r²SCAN predicts that MnCoGa [P3m1] has a bulk modulus of 132 GPa.
r²SCAN predicts that LiBaN [Pnma] has a bulk modulus of 44 GPa.
r2SCAN+U predicts that Ca7Ni12ReO32 [Cm] has a bulk modulus of 125 GPa.
r²SCAN gives ordered Ga0.25Al0.75 [Pm-3m] a bulk modulus of 83 GPa.
r2SCAN+rVV10 gives simple cubic BaBiO3 a bulk modulus of 127 GPa. When BaBiO3 (C2/m) is measured, the bulk modulus is 157 GPa (high-pressure X-ray diffraction).
r²SCAN predicts that Ba15CaCu16O24 [Cm] has a bulk modulus of 52 GPa.
r2SCAN+U gives NaV4O9 [Pc] a bulk modulus of 53 GPa.
r²SCAN predicts that AlS [R3m] has a bulk modulus of 25 GPa.
r²SCAN predicts that Dy3CoO6 [Cmc2_1] has a bulk modulus of 149 GPa.
r²SCAN gives Ag24Mg7VF48 [P-1] a bulk modulus of 68 GPa.
r2SCAN+U+rVV10 predicts that LiMo2O4 [Imma] has a bulk modulus of 92 GPa.
r²SCAN predicts that NiPd [R-3m] has a bulk modulus of 185 GPa.
r²SCAN predicts that Ca3PdN [Pnma] has a bulk modulus of 59 GPa.
GGA-PBEsol predicts that ScGe2 [Cmcm] has a bulk modulus of 90 GPa.
r²SCAN gives Fe15RuP64 [C2] a bulk modulus of 147 GPa.
r2SCAN+rVV10 gives NaLi6Sn2 [Pnnm] a bulk modulus of 28 GPa.
r²SCAN gives Na5GdMo4O16 [I41/a] a bulk modulus of 55 GPa.
r2SCAN+rVV10 gives Zn4MnTe4Se [I-4] a bulk modulus of 53 GPa.
r2SCAN+rVV10 gives Ti5Pd [Cmmm] a bulk modulus of 128 GPa.
r²SCAN predicts that CuGe2Sb3 [Cc] has a bulk modulus of 56 GPa.
r²SCAN predicts that YScAl [Cmcm] has a bulk modulus of 63 GPa.
r2SCAN+rVV10 predicts that Zr24P8H [P2] has a bulk modulus of 132 GPa.
r²SCAN predicts that Cu10Cd3Zn2Sn5S20 [C2] has a bulk modulus of 74 GPa.
r²SCAN gives ScZrMnNi3 [R3m] a bulk modulus of 142 GPa.